First-principles data

formula, system, theory, shortest Sc–C interatomic distance [Å], shortest Sc–Cl interatomic distance [Å]
gaseous Sc(tBu)Cl2⁺, "doublet, rearranged, cation of: (tert-butyl)dichloroscandium", ωB97X-D3(BJ), 2.321, 2.225